First-principles data

Q: What does DFT-r2SCAN give for ordered Hf2.5Ti0.5In (space group No. 21)?
A: The E_f is -0.17 eV atom⁻¹.

Q: What does GAM give for Ag4Ca2Ba2As3P (space group No. 8) (remark: doubtful: it includes the strain energy of another functional's geometry)?
A: The E_f is -0.38 eV atom⁻¹.

Task: estimate the DFT-PBEsol result for Ta3Se (space group Pm-3n).
Answer: E_f -0.01 eV atom⁻¹

Q: What does PET-OMAD-S (machine-learned potential) give for ScRbTe2 (space group No. 194)?
A: The E_f is -1.24 eV atom⁻¹.

Task: estimate the DFT-r2SCAN result for Mo4IrPt3 (space group Amm2).
Answer: E_f -0.36 eV atom⁻¹

Task: estimate the DFT-PBEsol result for Hg2CdTe3 (space group No. 156).
Answer: E_f -0.22 eV atom⁻¹

Task: estimate the DFT-r2SCAN result for Zn4Si (space group No. 121).
Answer: E_f 0.31 eV atom⁻¹

Task: estimate the MS-B86bl result for Ru6ScP4 (space group No. 187).
Answer: E_f -0.73 eV atom⁻¹

Q: What does DFT-r2SCAN give for WNb2Al9 (space group Fmmm)?
A: The E_f is -0.37 eV atom⁻¹.

Task: estimate the DFT (LDA) result for SnFeAg2S4 (space group No. 42) (remark: doubtful: it includes the strain energy of another functional's geometry).
Answer: E_f -0.31 eV atom⁻¹
When SnFeAg2S4 (phase not stated) is measured, the formation enthalpy is -322.1 kJ/mol (298 K, EMF).

Q: What does DFT-r2SCAN give for PdIrO4 (space group No. 65)?
A: The E_f is -0.71 eV atom⁻¹.

Q: What does DFT-r2SCAN give for Zn2TlKF6 (space group No. 225)?
A: The E_f is -2.60 eV atom⁻¹.

Q: What does DFT (LDA) give for Ga3PAs2 (space group No. 44)?
A: The E_f is -0.35 eV atom⁻¹.

Task: estimate the DFT-r2SCAN result for AlMoTaTi (space group No. 216).
Answer: E_f -0.28 eV atom⁻¹

Task: estimate the DFT (LDA) result for germanium diiodide (space group No. 166).
Answer: E_f -0.69 eV atom⁻¹
Experimentally, GeI2 (P-3m1) has a formation enthalpy of -92 kJ/mol (298 K).

Task: estimate the DFT-r2SCAN result for In2ZnCu2Se5 (space group No. 8).
Answer: E_f -0.60 eV atom⁻¹